Calculated properties

HSE06 gives the (100) surface of Rh2ZnIn2 (P4/mbm) (6.5 Å film) a density of states within about 0.2 eV of the Fermi level of 0.607 states/eV per atom.

HSE06 gives the Al1 Mn2 Si1(110) surface (No. 123) (6.1 Å film) a density of states within about 0.2 eV of the Fermi level of 0.269 states/eV per atom, a spin polarisation near the Fermi level of -28.44 % and a largest spin moment on one atom of 3.782 μB.

rVV10 predicts that a sheet of Hf1 Se1 Te1 (No. 8) (1 layer) has a density of states within about 0.2 eV of the Fermi level of 0.196 states/eV per atom.

r²SCAN predicts that the Fe2 Lu1 Si2(100) surface (No. 139) (7.7 Å film) has a density of states within about 0.2 eV of the Fermi level of 0.608 states/eV per atom, a spin polarisation near the Fermi level of -21.32 % and a largest spin moment on one atom of 2.354 μB.

HSE06 gives a (010) film of Ga1 Ge3 Ti2 (about 11 Å thick (on the ordered crystal's own axes), with Zr for the outermost Ti) a density of states within about 0.2 eV of the Fermi level of 0.435 states/eV per atom.

HSE06 predicts that the Ag6 Ca1 La2(10-10) surface (No. 191) (7.1 Å film) (remark: doubtful) has a density of states within about 0.2 eV of the Fermi level of 0.625 states/eV per atom.

HISS predicts that the Au2 In1 Lu2(100) surface (No. 127) (7.7 Å film) (remark: doubtful) has a density of states within about 0.2 eV of the Fermi level of 0.548 states/eV per atom.

PBEsol gives the ordered Zr0.5Ti0.5N(010) surface (No. 12) (6.2 Å film) a density of states within about 0.2 eV of the Fermi level of 0.471 states/eV per atom.

vdW-DF3-opt2 predicts that the Au3 Sn4(100) surface (No. 12) (7.5 Å film) has a density of states within about 0.2 eV of the Fermi level of 0.520 states/eV per atom.

LDA predicts that the C2 Ru1 U2(001) surface (No. 139) (6.2 Å film) has a density of states within about 0.2 eV of the Fermi level of 1.542 states/eV per atom, a spin polarisation near the Fermi level of 38.92 % and a largest spin moment on one atom of 0.625 μB.

r²SCAN+SOC gives Nb1 W1 (No. 129) a density of states within about 0.2 eV of the Fermi level of 0.624 states/eV per atom and a mean Fermi velocity of 6.948 10⁵ m/s.

PBEsol gives the Al4 Cu5(110) surface (No. 139) (16.7 Å film) a density of states within about 0.2 eV of the Fermi level of 0.360 states/eV per atom.

BEEF-vdW gives the S2 Se1 Y4(11-20) surface (No. 166) (3.8 Å film) a density of states within about 0.2 eV of the Fermi level of 1.047 states/eV per atom.

LDA gives a sheet of Mo3 Se8 Ta1 (No. 6) (2 layers) a density of states within about 0.2 eV of the Fermi level of 0.355 states/eV per atom.

HSE06 predicts that the ordered Ta1.5Nb0.5CN(11-20) surface (No. 187) (4.5 Å film) has a density of states within about 0.2 eV of the Fermi level of 0.533 states/eV per atom.

r²SCAN+SOC predicts that Heusler Rh2CuSn has a density of states within about 0.2 eV of the Fermi level of 0.378 states/eV per atom and a mean Fermi velocity of 5.347 10⁵ m/s.

HSE06 predicts that the Ga2 La1 Sr1(010) surface (No. 11) (10.8 Å film) has a density of states within about 0.2 eV of the Fermi level of 0.642 states/eV per atom.

LDA gives the AuCu3-type UAl3(111) surface (9.7 Å film) (remark: not the ground state) a density of states within about 0.2 eV of the Fermi level of 1.896 states/eV per atom, a spin polarisation near the Fermi level of 49.84 % and a largest spin moment on one atom of 2.066 μB.

PBEsol predicts that the (110) surface of Ti4VFe5 (P4/mmm) (8.2 Å film) has a density of states within about 0.2 eV of the Fermi level of 0.848 states/eV per atom and a largest spin moment on one atom of 0.001 μB.

vdW-DF3-opt1 predicts that Ag1 Cu6 (No. 71) has a density of states within about 0.2 eV of the Fermi level of 0.278 states/eV per atom.

v2-sregTM predicts that a (010) film of Mo1 Pt5 (about 12 Å thick) has a density of states within about 0.2 eV of the Fermi level of 1.244 states/eV per atom.

PBEsol predicts that the Ag2 Au4 Pd5(100) surface (No. 2) (9.5 Å film) has a density of states within about 0.2 eV of the Fermi level of 0.625 states/eV per atom.

r²SCAN predicts that Mg1 Pt1 Sc1 (No. 189) has a density of states within about 0.2 eV of the Fermi level of 0.724 states/eV per atom.

r²SCAN predicts that the Mn1 Pd4 Ti3(110) surface (No. 123) (6.5 Å film) (remark: doubtful) has a density of states within about 0.2 eV of the Fermi level of 0.727 states/eV per atom, a spin polarisation near the Fermi level of -19.38 % and a largest spin moment on one atom of 3.748 μB.